Simulation summary

- IrSiAsP (P21/c): r2SCAN meta-GGA energy of formation -0.53 eV/atom